When an N atom (bonded to 2 C and Si, and to Ti of the surface) of intact adsorbed SiMe3(NMe2) on pristine (001) facet of C54-type TiSi2 (coverage 0.64 per nm²) is calculated with r2SCAN ΔSCF on r2SCAN+rVV10 geometries (remark: not checked against measurements; the thin slab distorts; the surface is metastable, as it has a lower form; a bond of the surface opens), the N 1s BE shift from N attached to 2 C and one Si in TMSDMA vapor, after addition of the adsorbate-free substrate's work function is -0.07 eV, the ΔBE_initial(N 1s) vs. N bonded to 2 C and Si in Me3SiNMe2(g), with Φ of the adsorbate-free surface added is 2.04 eV and the N 1s final-state shift relative to N bonded to 2 C and Si in gas-phase DMATMS (vacuum-referenced by adding the adsorbate-free surface's work function) is -2.11 eV.
We ran HSE06 ΔSCF on r2SCAN+rVV10 geometries on an N atom (in C4H11HfN2; bonded to 2 C and Hf, and to Hf of the surface; N-C 1.47 to 1.48 Å, N-Hf 2.16 Å, N-surface Hf 2.55 Å) of the adsorbed product of the step O-Hf(NMe2)3* → O-Hf(NMe2)(NMeCH2)* + HNMe2 (earlier: Hf(NMe2)4 binds at O-H and loses NMe2 as HNMe2) on OH-terminated m-HfO2(-111) (terminal OH: 2.3 nm⁻², bridging OH: 2.3 nm⁻²) (coverage 0.76 per nm²) (remark: not checked against measurements; the product may have lower forms) and found that its N 1s XPS chemical shift vs. N bonded to 2 C and one Hf in gaseous tetrakis(dimethylamido)hafnium is 0.43 eV.
When an N atom (in C6H20N4Ta; bonded to 2 C and Ta; one of 3 alike) of the adsorbed product of the step N-Ta(NMe2)4* + NH3 → N-Ta(NH2)(NMe2)3* + HNMe2 (earlier: Ta(NMe2)5 binds at N-H and loses NMe2 as HNMe2) on β-Si3N4(0001) (6.0 NH2/nm², 6.0 NH/nm²) (coverage 0.67 per nm²) is calculated with r2SCAN ΔSCF on r2SCAN+rVV10 geometries (remark: not checked against measurements; the product may have lower forms), the core-level N 1s binding-energy shift (relative to N bonded to 2 C and Ta in gaseous Ta(NMe2)5, the mean over its unlike such atoms) is -0.88 eV, the initial-state part of the N 1s shift (relative to N bonded to 2 C and Ta in gaseous Ta(NMe2)5, the mean over its unlike such atoms) is -0.11 eV and the final-state (screening) part of the N 1s shift (relative to N bonded to 2 C and Ta in gaseous Ta(NMe2)5, the mean over its unlike such atoms) is -0.77 eV.
We ran r2SCAN ΔSCF on r2SCAN+rVV10 geometries on an N atom (in C3H8N; bonded to 2 C, and to Ge of the surface) of the adsorbed product of the step Hf(NEtMe)4 → Hf(NEtMe)3* + NEtMe* on clean (100) surface of germanium with p(2×2) ordering of buckled dimers (coverage 0.78 per nm²) (remark: not checked against measurements; the product may have lower forms) and found that its binding-energy offset of the N 1s photoemission line from that of N bonded to one Hf and 2 C in Hf(NMeEt)4 gas is -0.32 eV, its N 1s initial-state shift vs. N bonded to 2 C and Hf in TEMAHf vapor is 1.29 eV and its N 1s final-state shift vs. N bonded to 2 C and Hf in TEMAHf vapor is -1.61 eV.